DFT results

| crystal | case | method | remark | result |
|---|---|---|---|---|
| dimerized Si(100)-(2×1) slab bearing one NH2 per dimer along one side of the row and one H per dimer along the other | reaction NH2* + BuSH → SBu* + NH3 (BuSH = butanethiol), surface cell area 1.18 nm² | r2SCAN+rVV10 | - | d(Si–S) of the new bond in the product 2.16 Å |
| Ge(100) (2×1) dimer surface, one SH and one H per dimer, SH on the same-side atom of successive dimers | reaction S-H* + SiMe3(NMe2) → S-SiMe3* + HNMe2 (first ligand exchange), 1.28 nm² supercell | r2SCAN+rVV10 | - | d(Si-S) of the new bond, product 2.17 Å |
| amorphous SiO2 with 4.1 OH/nm² | reaction OH* + CF3C2H4SH → C3H4F3S* + H2O, surface cell area 1.45 nm² | r2SCAN+rVV10 | one patch of a glass that a learned potential made; the slab has a lower form | d(Si–S) of the new bond in the product 2.13 Å |